Calculated properties

Calculations on a Si atom (bonded to 1 H at 1.48 Å, 2 Si at 2.32 to 2.33 Å and 1 Ge at 2.38 Å; bonded to the added H; 1.6 Å into the Si0.75Ge0.25 from the Si0.75Ge0.25/SiO2 interface at the channel's upper face) at a Si vacancy with added 3 H (charge 0; spin moment 1 μB; 2.9 Å into the Si0.75Ge0.25 from the Si0.75Ge0.25/SiO2 interface at the channel's upper face) in a stack of HfO2/SiO2 on Si0.75Ge0.25(001) strained to Si with PBEsol ΔSCF on HSE06 geometries (remark: atoms' shifts narrowly missed their lab check; one small model of the interface; the alloy is an ordered stand-in; the frozen core made Si's shifts 12% too large in test molecules) yield an initial-state Si 2p binding energy shift relative to the same atom in the defect-free structure of -0.23 eV and a Si 2p chemical shift due to final-state effects, relative to the same atom in the defect-free system of 0.16 eV.

With PBEsol ΔSCF on HSE06 geometries, we obtain for a Si atom (bonded to 4 O at 1.59 to 1.65 Å; 3.3 Å from the defect's centre; 2.0 Å into the amorphous SiO2 from the interface) at a Si dangling bond (backed by three C) (charge 0; spin moment 1 μB; 0.4 Å into the 4H-SiC from the interface) in a stack of 4H-SiC(11̄00)/SiO₂ interface structure (remark: atoms' shifts narrowly missed their lab check; one small model of the interface; the frozen core made Si's shifts 12% too large in test molecules) an initial-state Si 2p binding energy shift relative to the same atom in the defect-free structure of 0.01 eV and a Si 2p chemical shift due to final-state effects, relative to the same atom in the defect-free system of -0.04 eV.

Calculations on a Si atom (bonded to 1 H at 1.49 Å and 3 Si at 2.31 to 2.33 Å; bonded to the added H; 2.1 Å into the Si from the interface) at a Si vacancy with added H (charge 0; spin moment 1 μB; 3.0 Å into the Si from the interface) in a stack of SiO2 on Si(001) (model 3) with PBEsol ΔSCF on HSE06 geometries (remark: atoms' shifts narrowly missed their lab check; one small model of the interface; atoms move off their sites; the frozen core made Si's shifts 12% too large in test molecules) yield a Si 2p ΔBE (initial-state part, ref. mean BE inside the Si without the defect) of -0.45 eV and a Si 2p BE shift due to core-hole screening, relative to the mean line inside the Si in the absence of the defect of 0.25 eV.